Calculated properties

formula & space group & case & method & density of states within about 0.4 eV of the Fermi level [states/eV per atom] \\
\hline
TaRuCu3Pt & #8 & Cm order with 42% unlike pairs & MS-PBEl & 0.696 \\
MgCu2ZnO4 & #25 & Pmm2 order with 100% unlike pairs & r2SCAN & 0.286 \\